First-principles data

α-cristobalite SiO2(101) surface with 4.9 single silanol groups per nm², C atom (in C12H30HfN3; bonded to 3 H and C; one of 6 alike) of the adsorbed product of the step O-H* + Hf(NEt2)4 → O-Hf(NEt2)3* + HNEt2, coverage 0.61 per nm² | r2SCAN ΔSCF on r2SCAN+rVV10 geometries (remark: its lab check passed, but had no case like this; the product may have lower forms) | carbon 1s ionisation energy referred to the adsorbate-free surface's vacuum level after calibration against a single measured line 289.82 eV